## In2 N1 Zr6 in Fm-3m, #225, (111) surface, 20.6 Å film
r2SCAN results
electron work function: 4.14 eV

## YRuSb2 in P4/nmm, (100) surface, 13.0 Å film
HSE12s results
electron work function: 4.02 eV

## BaPt4Si4 in I4/m, (100) surface, 4.2 Å film
BLYP results
electron work function: 3.97 eV

## Ca1 Ir1 Ni1 P2 in I-4m2, #119, (100) surface, 9.9 Å film
optB88-vdW results
electron work function: 3.87 eV